{"formula": "InₓGa₁₋ₓP (x = 0.5)–In₀.₁₂₅Al₀.₆₈₇₅Ga₀.₁₈₇₅As₀.₁₂₅P₀.₈₇₅ heterointerface on a (001) GaAs substrate", "xc": "HSE06 + spin-orbit coupling", "electron barrier from the first layer into the second [eV]": -0.221, "hole barrier from the first layer into the second [eV]": 0.209, "calculated first layer's gap [eV]": 1.94, "calculated second layer's gap [eV]": 1.93}
{"formula": "AlₓGa₁₋ₓN (x = 0.25)–AlₓGa₁₋ₓN (x = 0.125) heterointerface on a (101̄0) Al₀.₂₅Ga₀.₇₅N substrate", "xc": "HSE06 + spin-orbit coupling", "electron barrier from the first layer into the second [eV]": -0.125, "calculated first layer's gap [eV]": 3.78, "calculated second layer's gap [eV]": 3.55}